Compound & Space group & System & Theory & Remark & Result \\
\hline
gaseous SrH & - & name: strontium monohydride & binary-encounter-Bethe (BEB) theory on G0W0 levels//ωB97X-D3(BJ) & not checked against measurements & position of the maximum in the electron ionisation cross-section 29 eV \\
fluorinated wurtzite ZnO(101̄0) slab, 11.9 F per nm² & - & surface Zn atom (bonded to O and F, and to C of the adsorbate; 0.1 Å below the adsorbate-free surface's top heavy atom) beside reacted InMe3 (split into C2H6In (on F and O) and CH3 (on Zn)), surface coverage 0.75 nm⁻² & PBEsol ΔSCF on r²SCAN+rVV10 geometries & its lab check passed, but had no case like this; the surface is metastable, as it has a lower form; its calibration, in a metal, may not carry over; other products may be lower & Zn 2p3/2 core-level binding energy (CLBE, from the surface's pre-adsorption vacuum level, aligned to one measured peak) 1028.35 eV \\
diffusion of the interstitial O along the coincidence interface of Al3Sc(111) with N-terminated WC-type TaN(0001) & - & domain-matched at 1:4 surface unit cells, 0° twist, TaN carrying strains of -1.6% and -1.6% & RPBE & the same calculation in r2SCAN missed its lab check; an idealized interface & migration barrier E_m, [101̄] direction 1.13 eV; migration barrier E_m, [1̄21̄] direction 1.13 eV; lowest activation energy for migration along the boundary minus that in the bulk 0.61 eV; migration barrier in the easiest direction minus the bulk's, plus the segregation energy -0.37 eV \\
amorphous In-Ga-Zn-O (In:Ga:Zn = 1:2:1) & - & O atom (neighbours Ga at 1.91 Å (which has 3 O), In at 2.09 Å (6 O), In at 2.10 Å (6 O); 3.18 Å from the defect) at an O vacancy (charge 0; the missing O was bonded to 1 In and 2 Ga; nearest metals Ga at 1.5 Å, Ga at 1.8 Å, In at 2.9 Å, In at 2.9 Å and Zn at 3.2 Å) & LAK ΔSCF on r²SCAN geometries & not checked against measurements; a learned potential made the glass & O 1s XPS binding energy shift vs. the mean over O atoms in the defect-free film -0.37 eV \\
hydroxylated α-cristobalite SiO₂(101) (single silanols, 4.9 OH/nm²) & - & band of the Mo-O stretch of O bonded to Mo (one mode per cell) at the reacting site before the step O-MoOCl3* + NH3 → O-MoOCl2(NH2)* + HCl (earlier: MoOCl4 binds at O-H and loses Cl as HCl), 1.6 nm² per periodic cell & rev-vdW-DF2 & not checked against measurements & IR intensity per cell with the field normal to the surface 9.3 km/mol \\
β-Ga₂O₃ & C2/m, monoclinic & In–Ca defect pair (In(Ga)–Ca(Ga)), charge 0, spin 1/2, on the Ga site with 6 O at a mean 2.00 Å and the Ga site with 6 O at a mean 2.00 Å, about C1 symmetry, nucleus: In with 6 O at 2.08 to 2.21 Å, part of the defect, 5.03 Å from the atom with the most spin & hybrid DFT (HSE06) & the isotropic part lacks core polarization & isotropic part of the ¹¹⁵In hyperfine interaction -2.69 MHz; ¹¹⁵In dipolar hyperfine coupling T (A∥ = A_iso + 2T) 0.23 MHz \\
Ru segregated at the Σ9 (114)[11̄0] symmetric tilt grain boundary in bcc W & - & solute swapped for a W atom 2.0 Å from the plane of the boundary, one per 0.85 nm² of boundary area & DFT (r2SCAN) & this method missed its lab check & solute segregation energy, referenced to a substitutional site in bulk W (negative values favour segregation) -1.03 eV \\
wurtzite GaN & P63mc & interstitial Fe, charge +2, 4 unpaired electrons & DFT (r2SCAN) & - & on-site force constant of Fe along the softest direction 10.1 eV/Å²; middle eigenvalue of the on-site force-constant matrix of Fe 18.5 eV/Å²; largest eigenvalue of the on-site force-constant matrix of Fe 18.5 eV/Å² \\
H diffusion into the stepped Rh(211) surface & - & H coverage 1.4 × 10¹⁴ cm⁻², on-surface → subsurface (to 2.15 Å depth), lowest-energy site for each & BEEF-vdW on rescaled rev-vdW-DF2 geometries & the same calculation in rev-vdW-DF2 missed its lab check & overall ΔE‡ (no ZPE correction) 0.81 eV \\
RhAl & Pm-3m & Si migration by the vacancy mechanism, starting from Si on Rh's site and a vacancy of Rh, whose lowest pair has Si moved to Al's site & RPBE on r²SCAN geometries & not checked against measurements; a lower resting form in this method isn't counted; the host rearranges differently round the pair and the lone vacancy & E_b(solute–vacancy), with E_b > 0 for attraction 0.02 eV \\
Ru₂Al₃ & I4/mmm, tetragonal & interstitial He, at 1 bar He, assuming no compound formation & r²SCAN+rVV10 on rescaled r²SCAN geometries & not checked against measurements & log10 of the helium solubility (atoms per host atom) at 100 °C -65.7; log10 of the helium solubility (atoms per host atom) at 400 °C -39.4; log10 of the helium solubility (atoms per host atom) at 800 °C -27.2 \\
ordered Hf₀.₅Zr₀.₅O₂ & Pc, monoclinic & W–Al defect pair (W(Hf)–Al(Zr)), polar orthorhombic phase, Hf and Zr in alternate (001) planes, charge -1, spin 1, about C1 symmetry, nucleus: Hf with 7 O at 2.05 to 2.24 Å, 3.46 Å from the atom with the most spin & hybrid DFT (HSE06) & hardly checked against measurements for such a metal; the isotropic part lacks core polarization & isotropic hyperfine coupling constant of ¹⁷⁷Hf 6.93 MHz; axial part (A∥ − A_iso)/2 of the ¹⁷⁷Hf hyperfine tensor 0.32 MHz \\
amorphous indium zinc oxide with an atomic In:Zn ratio of 1:5 & - & Zn atom (with a share of the trapped electrons; neighbours O at 1.92, 2.01 and 2.01 Å; nearest metal In at 2.52 Å; 1.91 Å from the defect) at an O vacancy with one H 3.5 Å away (charge -1; as H on metal; the missing O was bonded to 1 In and 3 Zn; the metals nearest to the vacant site are In at 1.6 Å, Zn at 1.9 Å, Zn at 2.6 Å, Zn at 2.6 Å and Zn at 3.0 Å) & HSE06 on r²SCAN geometries & such values missed their lab check; a learned potential made the glass; metals trap two of the electrons, and in HSE06 such forms are almost never as stable as charge +1; includes a lasting rearrangement of the glass; the sign means little, as η is near 1 & ⁶⁷Zn quadrupolar coupling constant C_Q 13.3 MHz; electric-field-gradient (EFG) asymmetry η 0.99 \\
a-InGaZnO₄ (low density, 5.24 g/cc) & - & O atom (of a hydroxyl; neighbours Zn at 1.91 Å (which has 3 O), Zn at 1.95 Å (4 O); H at 0.968 Å; 0.97 Å from the defect) at interstitial H (charge +1; as a hydroxyl; nearest metals Zn at 2.5 Å, Zn at 2.6 Å, Ga at 3.3 Å, Zn at 3.4 Å and In at 3.4 Å) & LAK on r²SCAN geometries & such values missed their lab check; a learned potential made the glass; includes a lasting rearrangement of the glass; the sign means little, as η is near 1 & ¹⁷O NMR quadrupolar coupling parameter C_Q -6.68 MHz; electric-field-gradient (EFG) asymmetry η 0.88 \\
Mo₃Si & Pm3̄n, cubic & substitutional Ta impurity at the Si site & optB86b-vdW on r²SCAN geometries & not checked against measurements & heat of solution of tantalum (references: bulk Ta and bulk Si) 1.87 eV \\
CH3CH2NCH2 adsorbed on Al-terminated Ni2Al3(10-11) & - & - & rev-vdW-DF2 & this method missed its lab check & adsorption energy, with more negative values meaning stronger binding -2.57 eV; formation energy w.r.t. CH₄(g) + NH₃(g) + H₂(g) 1.10 eV \\
reaction Al(acac)I2* → Al(acac)I* + I* on Al-terminated NiAl(100) & - & acac: acetylacetonate & harmonic transition-state theory on rev-vdW-DF2 & this method missed its lab check on barriers; the barrier may be too low, as DFT didn't follow the whole path & decadic logarithm of the forward rate coefficient in s⁻¹ at 200 °C 8.1; decadic logarithm of the forward rate coefficient in s⁻¹ at 300 °C 8.7; decadic logarithm of the forward rate coefficient in s⁻¹ at 400 °C 9.1; log10 of the site-normalized backward rate constant in s⁻¹ at unit coverages, 300 °C 5.6; log10 of the reaction probability per gas-surface collision at 300 °C 0.0 \\
a 4-layer stack of GaSe in AbbA BaaB AccA CaaC stacking & - & sites lettered from the bottom, anions in capitals & optB86b-vdW & not checked against measurements & fixed lattice constant (a = a_monolayer) 3.773 angstrom; potential step (top vacuum minus bottom vacuum) -23.6 mV; 2D polarization P_z (+z upward, normal to the layers) -0.209 pC/m \\
amorphous In-Ga-Zn-O (In:Ga:Zn = 2:3:1) & - & Ga atom (with a share of the trapped electrons; neighbours O at 1.86, 1.90 and 1.91 Å; nearest metal In at 2.61 Å; 1.95 Å from the defect) at an O vacancy with one H 4.2 Å away (charge -1; as H on metal; the missing O was bonded to 2 In and 2 Ga; the metals nearest to the vacant site are In at 1.6 Å, Zn at 1.8 Å, Ga at 1.9 Å, Ga at 3.1 Å and Ga at 3.6 Å) & LAK ΔSCF on r²SCAN geometries & not checked against measurements; a learned potential made the glass; it may ionize in a larger cell; metals trap two of the electrons, and in HSE06 such forms are almost never as stable as charge +1; without the cell's charged background, about 0.2 eV higher per unit of positive charge & Ga 2p XPS binding energy shift vs. the mean over Ga atoms in the defect-free film -0.80 eV \\
MgO & Fm3̄m, cubic & substitutional S impurity at the O site, charge +1, spin 1/2, about D2h symmetry, nucleus: Mg with 6 O at 2.07 to 2.18 Å, 4.73 Å from the atom with the most spin, mean of 4 alike & hybrid DFT (HSE06) & the isotropic part lacks core polarization & smallest-magnitude principal value of the ²⁵Mg hyperfine tensor 0.42 MHz; intermediate-magnitude principal value of the ²⁵Mg hyperfine tensor 0.86 MHz; ²⁵Mg HFC principal component A_ii (largest in magnitude) 0.86 MHz \\
bare (001) surface of monoclinic HfO₂ & - & O atom (in C5HF6O2; bonded to C, and to Hf of the surface) of reacted hexafluoroacetylacetone (enol) (split into C5HF6O2 (on Hf and O) and H (on O)), surface coverage 0.95 nm⁻² & r²SCAN ΔSCF on r²SCAN+rVV10 geometries & its lab check passed, but had no case like this; the surface is metastable, as it has a lower form; other products may be lower & O 1s core-level binding energy (CLBE, from the surface's pre-adsorption vacuum level, aligned to one measured peak) 537.00 eV; O 1s core-level shift with respect to the substrate line 0.95 eV; O 1s XPS shift due to initial-state effects, measured from the substrate's own peak 0.19 eV; final-state (screening) contribution to the O 1s binding energy shift from the substrate line 0.76 eV \\
SiOₓ glass (x = 1.75, simulated as Si₄₀O₇₀) & - & reaction Si-Si + HBr → Si-Br + H-Si of one molecule with one Si-Si bond, one bond (d = 2.3 Å) picked for its low-lying product, attacked Si with 3 O and 1 Si neighbours, leaving Si with 3 O and 1 Si neighbours at 110°, 110°, 111° to the bond & rev-vdW-DF2 on r²SCAN+rVV10 geometries & the same calculation in r2SCAN+rVV10 missed its lab check on reaction energies; the glass is a bond-switching model & energy of reaction from the separated gas molecule and glass, negative when energetically favored -0.52 eV \\
α-quartz GeO₂ & - & H–vacancy defect pair (Hᵢ–V(Ge)), charge -1, C1 symmetry, local vibrational mode: the 5th highest of 5, mostly of atoms other than the defect's H and O, in a phonon gap & DFT (r2SCAN) & its lab check passed, but had no case like this & harmonic ¹⁶O → ¹⁸O isotope shift for the defect O atom -0.7 1/cm \\
initially bare Si(100), with buckled dimers (p(2×2)), after adding 10.2 Cl per nm² & - & one impact of a neutral 35 eV Ar atom, incident along the normal, aimed at a point 0.1 Å from the middle of the widest gap between the top atoms, on a line that passes 0.29 Å from Cl 1.1 Å below the top and 0.60 Å from Si 3.0 Å below the top, slab at 0 K, depths below the host's highest atom, negative above it & r²SCAN molecular dynamics & one trajectory, not a mean & projectile nearest-neighbour distance after 1 fs 3.66 angstrom; projectile nearest-neighbour distance after 6 fs 3.01 angstrom; projectile nearest-neighbour distance after 11 fs 2.37 angstrom; projectile nearest-neighbour distance after 16.3 fs 1.77 angstrom; projectile nearest-neighbour distance after 21.5 fs 1.48 angstrom; projectile nearest-neighbour distance after 24.8 fs 1.59 angstrom \\
zinc-blende Si₀.₅Ge₀.₅ & F4̄3m, cubic & substitutional vanadium impurity at the Si site, an ordered alloy, charge -1, spin 1, about Td symmetry, nucleus: Si with 4 Ge at 2.39 to 2.41 Å, 3.94 Å from the atom with the most spin, mean of 12 alike & r²SCAN on HSE06 geometries & the isotropic part lacks core polarization & ²⁹Si Fermi contact term -12.2 MHz; b(²⁹Si) (A∥ = a + 2b) -0.33 MHz \\
interstitial H near the interface of HfO2 on Ge(001) & - & 0.2 Å into the amorphous HfO2 from interface 1, the upper (001) face of Ge against HfO2, bonded to 1 O at charge +1, bonded to 1 O at charge -1 & hybrid DFT (HSE06) & one site in one model; one charge is only metastable; includes a wider rearrangement of the stack; the H stays a proton, with its electrons on the stack's own atoms; not converged with the cell's size; this method missed its lab check; includes rebonding & mass-weighted displacement ΔQ between charge states +1 and -1 36.9 amu^½ Å \\
subsurface interstitial N beneath the ferromagnetic Co(0001) surface & - & weakest-bound N at 4.2 atoms/nm² (2/cell), most stable site at 2.15–4.3 Å depth, others still adsorbed & RPBE on rescaled rev-vdW-DF2 geometries & the same calculation in rev-vdW-DF2 missed its lab check on pure metals & energy with respect to surface-adsorbed N 0.99 eV \\
DB_As (back bonds to two Ga) near the interface between Al₂O₃ and (001)-oriented GaAs with As termination & - & 0.7 Å into the GaAs from interface 1, the upper As-terminated (001) face of GaAs against Al2O3, total charge 0, reaction: As-H + H′2 → As-H′ + HH′ & HISS + transition-state theory with a kT/h prefactor & one path at one site in one model; an end point may not be fully relaxed; more than one step, with one saddle converged; not checked against measurements & decadic logarithm of the ZPVE-corrected rate constant of the reverse reaction in s⁻¹ at 125 °C -3.4; decadic logarithm of the ZPVE-corrected rate constant of the reverse reaction in s⁻¹ at 400 °C 3.5 \\
interstitial F in amorphous In-Ga-Zn oxide (In:Ga:Zn = 1:1:2) & - & mean over sites & DD-PBE0 & a learned potential made the glass; not checked against measurements; a lower hop is often missed; one hop doesn't show how mobile it is & minimum migration barrier for a single F hop in the -1 charge state 1.10 eV \\
the reaction NH3* → NH2* + H* on Mo(321) precovered with 2.7 CH2CHCH2 per nm² & - & 1.11 nm² cell & RPBE//rev-vdW-DF2 & not checked against measurements & ΔE_rxn (species adsorbed separately) -0.85 eV \\
Al(CH₃)-covered Al/Cu-terminated η2-CuAl(001) surface (axes b < c < a) & - & slab cell with a surface area of 1.23 nm² & rev-vdW-DF2 & lies above a mixture of thinner and denser layers in rev-vdW-DF2 & work function at a coverage of 4.1 per nm² 4.49 eV; mean net charge per adsorbate from Bader analysis, coverage 4.1 per nm² 0.34 e \\
the reaction RuCl4* → RuCl3* + Cl* on Ru/Si-terminated CsCl-type RuSi(110) precovered with 14.4 Si per nm² & - & 0.97 nm² cell & harmonic transition-state theory on rev-vdW-DF2 & this method missed its lab check on clean surfaces' barriers; the surface itself rearranges; the layer rearranges into a higher form than its reference, and a lower one may exist; an adsorbed state may be short-lived; no saddle was found on the path; further bonds break past the saddle & log10 of the site-normalized backward rate constant in s⁻¹ at unit coverages, 300 °C -27.1 \\